First-principles data

Compound & Symmetry & Functional & Result \\
\hline
CuClF & Pmmn & HSE06 & computed direct band gap 3.26 eV \\
tetragonal Cu$_2$CdO$_4$ & I4$_1$/amd, #141 & r²SCAN shifted to the HSE06 gap & static refractive index n(0) 2.36; optical dielectric constant 5.55; refractive index n (λ = 589 nm) 2.56; birefringence Δn at long wavelengths 0.654; optical birefringence at 589 nm 0.780; E$_{onset}$ (direct absorption, α = 1/μm) 2.76 eV \\